Calculated properties

Crystal & Case & Functional & Remark & Result \\
\hline
bare Co(0001) & ordered monolayer of the amine C18H39N (R-NH2 → RNH2*, R = octadecyl), 5.44 molecules per nm², 2 per cell & rev-vdW-DF2 & - & total number of gauche linkages in the tails 0 per cell; average number of bonds between adsorbate and surface, N$_b$ 1 per molecule; mean bond length between adsorbate N and surface Co 2.15 angstrom \\
clean copper (111) surface & ordered monolayer of the carboxylic acid C5H10O2 (R-COOH → RCOO* + ½ H2, R = butyl), 4.55 × 10¹⁴ molecules/cm², 1 per cell & rev-vdW-DF2 & - & total number of gauche linkages in the tails 0 per cell; average number of bonds between adsorbate and surface, N$_b$ 2 per molecule; mean bond length between adsorbate O and surface Cu 1.99 angstrom \\
bare TiN(100) & ordered monolayer of the phosphonic acid C12H27O3P (R-PO(OH)2 → RPO3H* + ½ H2, R = dodecyl), 3.2 molecules per nm², 2 per cell & rev-vdW-DF2 & - & total number of gauche linkages in the tails 0 per cell; average number of bonds between adsorbate and surface, N$_b$ 2 per molecule; mean bond length between adsorbate O and surface Ti 2.09 angstrom \\
clean ruthenium (0001) surface & ordered monolayer of the carboxylic acid C5H10O2 (R-COOH → RCOO* + ½ H2, R = butyl), 4.54 × 10¹⁴ molecules/cm², 2 per cell & rev-vdW-DF2 & - & total number of gauche linkages in the tails 0 per cell; average number of bonds between adsorbate and surface, N$_b$ 2 per molecule; mean bond length between adsorbate O and surface Ru 2.09 angstrom \\
pristine (10$\bar{1}$0) face of AlN & ordered monolayer of the thiol C12H26S (R-SH → RS* + H*, R = dodecyl, H* on a surface anion), 4.32 × 10¹⁴ molecules/cm², 2 per cell & rev-vdW-DF2 & - & total number of gauche linkages in the tails 0 per cell; average number of bonds between adsorbate and surface, N$_b$ 1.5 per molecule; mean bond length between adsorbate S and surface Al 2.40 angstrom \\
pristine (111) face of Cu$_2$O & ordered monolayer of the amine C10H6F17N (R-NH2 → RNH2*, R = 1H,1H,2H,2H-perfluorodecyl), 3.23 × 10¹⁴ molecules/cm², 1 per cell & rev-vdW-DF2 & a non-stoichiometric surface may be more stable; includes a rearrangement of the surface & total number of gauche linkages in the tails 0 per cell; average number of bonds between adsorbate and surface, N$_b$ 1 per molecule; adsorbate–surface N–Cu bond length 1.95 angstrom \\
clean iridium (111) surface & ordered monolayer of the thiol C18H38S (R-SH → RS* + ½ H2, R = octadecyl), 5.24 × 10¹⁴ molecules/cm², 1 per cell & rev-vdW-DF2 & - & total number of gauche linkages in the tails 0 per cell; average number of bonds between adsorbate and surface, N$_b$ 3 per molecule; mean bond length between adsorbate S and surface Ir 2.54 angstrom \\
bare Mo(110) & ordered monolayer of the carboxylic acid C12H24O2 (R-COOH → RCOO* + ½ H2, R = undecyl), 4.77 molecules per nm², 1 per cell & rev-vdW-DF2 & a carboxylate has bent over, and binds through its carbon too & total number of gauche linkages in the tails 0 per cell; average number of bonds between adsorbate and surface, N$_b$ 6 per molecule; mean bond length between adsorbate O and surface Mo 2.17 angstrom; mean bond length between adsorbate C and surface Mo 2.45 angstrom \\
bare anatase TiO2(101) & ordered monolayer of the alcohol C4H10O (R-OH → RO* + H*, R = butyl, H* on a surface anion), 2.58 molecules per nm², 1 per cell & rev-vdW-DF2 & protons moved, so the layer isn't quite the equation's product & total number of gauche linkages in the tails 0 per cell; average number of bonds between adsorbate and surface, N$_b$ 1 per molecule; adsorbate–surface O–Ti bond length 2.24 angstrom \\
bare (001)-oriented monoclinic HfO$_2$ surface & ordered monolayer of the alcohol C8H18O (R-OH → RO* + H*, R = octyl, H* on a surface anion), 3.79 × 10¹⁴ molecules/cm², 1 per cell & rev-vdW-DF2 & - & total number of gauche linkages in the tails 0 per cell; average number of bonds between adsorbate and surface, N$_b$ 2 per molecule; mean bond length between adsorbate O and surface Hf 2.16 angstrom \\
α-quartz SiO$_2$(0001) with a surface concentration of geminal silanols of 9.7 × 10¹⁴ cm⁻² & ordered monolayer of the silanetriol C10H7F17O3Si (O-H* + R-Si(OH)3 → O-Si(OH)2R* + H2O, R = 1H,1H,2H,2H-perfluorodecyl), 3.25 × 10¹⁴ molecules/cm², 2 per cell & rev-vdW-DF2 & the silanes aren't cross-linked & total number of gauche linkages in the tails 1 per cell; average number of bonds between adsorbate and surface, N$_b$ 1 per molecule; mean bond length between adsorbate Si and surface O 1.71 angstrom \\
clean alpha-Al$_2$O$_3$ (0001) & ordered monolayer of the thiol C11H24S (R-SH → RS* + H*, R = undecyl, H* on a surface anion), 5.11 × 10¹⁴ molecules/cm², 1 per cell & rev-vdW-DF2 & - & total number of gauche linkages in the tails 0 per cell; average number of bonds between adsorbate and surface, N$_b$ 1 per molecule; adsorbate–surface S–Al bond length 2.22 angstrom \\
clean tungsten (110) surface & ordered monolayer of the carboxylic acid C19H38O2 (R-COOH → RCOO* + ½ H2, R = octadecyl), 4.04 × 10¹⁴ molecules/cm², 2 per cell & rev-vdW-DF2 & - & total number of gauche linkages in the tails 0 per cell; average number of bonds between adsorbate and surface, N$_b$ 2 per molecule; mean bond length between adsorbate O and surface W 2.10 angstrom \\
bare ($\bar{1}$11)-oriented monoclinic ZrO$_2$ surface & ordered monolayer of the phosphonic acid C10H6F17O3P (R-PO(OH)2 → RPO3H* + H*, R = 1H,1H,2H,2H-perfluorodecyl, H* on a surface anion), 2.25 × 10¹⁴ molecules/cm², 1 per cell & rev-vdW-DF2 & protons moved, so the layer isn't quite the equation's product & total number of gauche linkages in the tails 0 per cell; average number of bonds between adsorbate and surface, N$_b$ 3 per molecule; mean bond length between adsorbate O and surface Zr 2.19 angstrom \\
clean gold (111) surface & ordered monolayer of the thiol C8H18S (R-SH → RS* + ½ H2, R = octyl), 3.92 × 10¹⁴ molecules/cm², 2 per cell & rev-vdW-DF2 & without the metal adatoms that real thiolates bind; without the herringbone reconstruction & total number of gauche linkages in the tails 0 per cell; average number of bonds between adsorbate and surface, N$_b$ 2 per molecule; mean bond length between adsorbate S and surface Au 2.48 angstrom \\
clean rhodium (111) surface & ordered monolayer of the phosphonic acid C12H27O3P (R-PO(OH)2 → RPO3H* + ½ H2, R = dodecyl), 4.6 × 10¹⁴ molecules/cm², 2 per cell & rev-vdW-DF2 & - & total number of gauche linkages in the tails 0 per cell; average number of bonds between adsorbate and surface, N$_b$ 2 per molecule; mean bond length between adsorbate O and surface Rh 2.12 angstrom \\
4H-SiC(0001), with one OH on each top Si atom & ordered monolayer of the aminosilane C22H49NSi (O-H* + R-SiMe2(NMe2) → O-SiMe2R* + HNMe2, R = octadecyl), 2.04 × 10¹⁴ molecules/cm², 1 per cell & rev-vdW-DF2 & on the hexagonally stacked one of this polytype's two terraces & total number of gauche linkages in the tails 0 per cell; average number of bonds between adsorbate and surface, N$_b$ 1 per molecule; adsorbate–surface Si–O bond length 1.68 angstrom \\
bare (001)-oriented monoclinic WO$_3$ surface & ordered monolayer of the alcohol C18H38O (R-OH → RO* + H*, R = octadecyl, H* on a surface anion), 3.69 × 10¹⁴ molecules/cm², 2 per cell & rev-vdW-DF2 & protons moved, so the layer isn't quite the equation's product & total number of gauche linkages in the tails 0 per cell; average number of bonds between adsorbate and surface, N$_b$ 1 per molecule; mean bond length between adsorbate O and surface W 2.28 angstrom \\